Calculated properties

Compound; Symmetry; System; Method; Remark; Result
InGaZnO4 in the amorphous phase; -; "O atom (neighbours Zn at 1.97 Å (which has 4 O), Zn at 2.04 Å (3 O), Zn at 2.07 Å (4 O), In at 2.13 Å (5 O); 2.78 Å from the defect) at an O vacancy (charge 0; the missing O was bonded to 1 Ga and 2 Zn; nearest metals Zn at 1.6 Å, Ga at 1.7 Å, Zn at 1.8 Å, Zn at 2.7 Å and Zn at 3.3 Å), broadened by 1 eV, energy scale aligned to the experimental peak of ZnO"; LAK with a full core hole on r²SCAN geometries; "not checked against measurements; a learned potential made the glass"; "O K-edge σ_abs at peak 1 of 5 1.02 Mb; σ_abs at O K-edge peak 2 of 5 1.04 Mb; O K-edge NEXAFS cross section at the 3rd of 5 maxima 0.81 Mb; σ_abs at the 4th of 5 O K-edge maxima 0.41 Mb; σ_abs at the 5th of 5 O K-edge maxima 0.43 Mb"
bare WZ ZnO (10-10) surface; -; etch step CH2F2(g) → CH2F (on 1 O and 1 Zn) + F (on 1 Zn) (CH2F2 breaking its C-F bond), 1.34 nm² slab model; transition-state theory on RPBE//r²SCAN+rVV10; not checked against measurements; "log10 of the rate of passage through the TS in s⁻¹ per free site from the gas-phase reactant at 1 Torr and 25 °C -22.1; log10 of the rate of passage through the TS in s⁻¹ per free site from the gas-phase reactant at 1 Torr and 250 °C -11.8; log10 of the rate of passage through the TS in s⁻¹ per free site from the gas-phase reactant at 1 Torr and 600 °C -6.1"
the gas-phase reaction HfCp(NMe2)3 + HF → HfCpF(NMe2)2 + HNMe2; -; -; r²SCAN-D4//PBE0-D3(BJ); not checked against measurements; reaction enthalpy change, ΔH_rxn (298 K) -121.4 kJ mol⁻¹
the reaction N(CH3)2* → CH3NCH2* + H* on Ru(0001); -; -; rev-vdW-DF2; this method missed its lab check; E_TS − E_IS, with the adsorbed reactant as initial state 0.41 eV
tetragonal (P42/nmc) ZrO2 with Gd on 18.8% of the cation sites and compensating vacancies on 4.69% of the O sites; -; stress-free, one quasi-random Zr26Gd6O61 cell; DFT (r2SCAN); "not checked against measurements; the tetragonal cell has distorted in this method; nearer to cubic than to tetragonal"; "pseudocubic short-axis length 5.172 Å; b_pc (a_pc ≤ b_pc ≤ c_pc) 5.180 Å; longest pseudocubic lattice parameter 5.181 Å"
the reaction MoI3* → MoI2* + I* on Mo(110); -; -; harmonic transition-state theory on r²SCAN+rVV10//rev-vdW-DF2; "the same calculation in rev-vdW-DF2 missed its lab check on barriers; a bond is so stretched that an adsorbate may be little more than its pieces; the barrier may be too low, as DFT didn't follow the whole path"; "lg(k_fwd/s⁻¹) at 200 °C 10.8; lg(k_fwd/s⁻¹) at 300 °C 11.1; lg(k_fwd/s⁻¹) at 400 °C 11.3; log10 of the reverse rate coefficient in s⁻¹ per surface site at 300 °C, for unit coverages of the reacting species 8.2"
the reaction Rh(CH2CHCH2)(CO)2* → Rh(CH2CHCH2)(CO)* + CO* on Rh(211); -; -; harmonic transition-state theory on r²SCAN+rVV10//rev-vdW-DF2; "the same calculation in rev-vdW-DF2 missed its lab check on barriers; the slab's lower magnetic state isn't used"; "lg(k_fwd/s⁻¹) at 200 °C 11.8; lg(k_fwd/s⁻¹) at 300 °C 12.1; lg(k_fwd/s⁻¹) at 400 °C 12.2; log10 of the reverse rate coefficient in s⁻¹ per surface site at 300 °C, for unit coverages of the reacting species 7.9; log10 of the reactive uptake coefficient per gas-surface collision at T = 300 °C 0.0"
the reaction Mo((CH3)3CN)(NH3)* → Mo((CH3)3CN)(NH2)* + H* on Mo/N-terminated β-Mo2N(001); -; -; harmonic transition-state theory on RPBE//rev-vdW-DF2; the program warned about an electronic state; "lg(k_fwd/s⁻¹) at 200 °C 10.0; lg(k_fwd/s⁻¹) at 300 °C 10.5; lg(k_fwd/s⁻¹) at 400 °C 10.8; log10 of the reverse rate coefficient in s⁻¹ per surface site at 300 °C, for unit coverages of the reacting species -1.5"
α-quartz SiO2; P3221; F on O's site next to interstitial H, charge +1, spin 1/2, about C1 symmetry, nucleus: O with 2 Si at 1.61 to 1.62 Å, 2.32 Å from the atom with the most spin; hybrid DFT (HSE06); this charge is never the stable one; PAW-sphere p spin population of the atom 0.019 electrons
gaseous AuCl(NH3); -; name: amminechlorogold; binary-encounter-Bethe (BEB) theory on Hartree-Fock orbitals with an ωB97M-V threshold; "not checked against measurements; Hartree-Fock's electronic state may differ from DFT's"; "total EI cross section (70 eV) 13.2 Å²; total EI cross section (100 eV) 12.8 Å²; total EI cross section (200 eV) 10.2 Å²; total EI cross section (500 eV) 6.07 Å²; total EI cross section (1000 eV) 3.70 Å²"
gas-phase reaction W(O)HF3 → WOF2 + HF; -; -; transition-state theory on ωB97M-V//PBE0-D3(BJ); not checked against measurements; "log10(k∞/s⁻¹) at 200 °C -10.1; log10(k∞/s⁻¹) at 300 °C -5.9; log10(k∞/s⁻¹) at 400 °C -2.9"
Si vacancy near the HfO2/Si(001) interface; -; in Si, 1.7 Å from interface 1 (upper Si(001) face in contact with HfO2), site coordinated by 4 Si; hybrid DFT (HSE06); one site in one model; "integrated spin density in charge state -1 1 μ_B; shortest Si-Si distance across the vacancy in charge state -1 2.61 Å; largest Hirshfeld atomic magnetic moment, on Si, in charge state -1 0.43 μ_B"
gas-phase reaction SiCl(CH3)3 + HI → SiI(CH3)3 + HCl; -; -; PW6B95-D3(BJ)//ωB97X-D3(BJ); the same calculation in ωB97M-V missed its lab check on activation energies; activation enthalpy at 298 K relative to the separated reactants on the singlet surface 146.4 kJ mol⁻¹
gaseous RuO2(OH)2; -; name: dihydroxodioxoruthenium; PBE0-D3(BJ)//ωB97X-D3(BJ); not checked against measurements; "adiabatic ionisation energy 9.97 eV; electron affinity (vertical) 2.03 eV; EA_ad 2.54 eV; VDE of the anion 2.79 eV"
O vacancy in the vicinity of the a-InGaZnO4/a-SiO2 interface; -; at a depth of 0.1 Å in amorphous SiO2 from interface 2, with 2 In and 1 Si nearest neighbors; hybrid DFT (HSE06); "one site in one model; a metastable level; a nearby site is lower; a lower state of another sort isn't counted; this method missed its lab check"; "+2/+1 CTL referenced to the VBM of amorphous InGaZnO4 2.59 eV; E_C − E_t (+2/+1, a-InGaZnO4) 0.03 eV; +2/+1 CTL referenced to the VBM of amorphous SiO2 3.74 eV; E_C − E_t (+2/+1, a-SiO2) 3.73 eV"
beta-silicon nitride; -; defect pair of an interstitial oxygen atom and an interstitial oxygen atom, charge 0, C1 symmetry, local vibrational mode: the 2nd highest of 2 found about its light atoms, in a phonon gap; DFT (r2SCAN); "its lab check passed, but had no case like this; further local modes may be missing; may lie within the host's longitudinal optical band"; harmonic ¹⁴N → ¹⁵N isotope shift for the defect N atom -8.0 cm⁻¹